DFT results

| Compound | Symmetry | Functional | Remark | Result |
|---|---|---|---|---|
| LiHg2TlSe2S2 | No. 5 | HISS | - | direction-averaged hole mass m_h (harmonic mean) 0.337 mₑ; mixing energy relative to LiHg2TlS4 and LiHg2TlSe4 in the I-42m structure 2.472 meV atom⁻¹ |
| Zr2TiSiO8 | No. 21 | PBEsol | doubtful | direction-averaged hole mass m_h (harmonic mean) 3.118 mₑ |
| RbInO2 | No. 160 | TM | doubtful | direction-averaged hole mass m_h (harmonic mean) 1.867 mₑ |
| MgSc2SiO6 | No. 146 | PBEsol | - | direction-averaged hole mass m_h (harmonic mean) 2.014 mₑ; G_H 94.15 GPa; Hill Young's modulus E_H 237.9 GPa; elastic tensor component C11 346.6 GPa; elastic tensor component C12 157.4 GPa |
| Cu2ScInS3Te | P1 | r2SCAN | - | direction-averaged hole mass m_h (harmonic mean) 0.538 mₑ; max. Γ phonon freq. (computed cell) 355.3 cm^-1 |
| RbKP2F8 | No. 5 | r²SCAN+D3(BJ) | doubtful | direction-averaged hole mass m_h (harmonic mean) 6.155 mₑ |
| MgAg2SiS4 | No. 111 | r2SCAN | - | direction-averaged hole mass m_h (harmonic mean) 1.130 mₑ |
| CuAgB2S4 | No. 82 | TASK | - | direction-averaged hole mass m_h (harmonic mean) 0.952 mₑ |
| ordered SrSe0.8Te0.2 | No. 87 | r²SCAN+rVV10 | - | direction-averaged hole mass m_h (harmonic mean) 0.446 mₑ |
| double half-Heusler Ti2Ni2InSb | - | vdW-DF3-opt2 | - | direction-averaged hole mass m_h (harmonic mean) 0.960 mₑ |
| Mg5CdTeS2Se3 | Pmm2 | r2SCAN | - | direction-averaged hole mass m_h (harmonic mean) 0.416 mₑ; mixing energy relative to Mg5CdS3Se3 and Mg5CdTe3Se3 in the Pmm2 structure 23.16 meV atom⁻¹ |
| AlAsGeSe | No. 156 | rVV10 | - | direction-averaged hole mass m_h (harmonic mean) 0.238 mₑ; G_H 19.34 GPa; Hill Young's modulus E_H 48.55 GPa; elastic tensor component C11 99.90 GPa; elastic tensor component C12 23.66 GPa |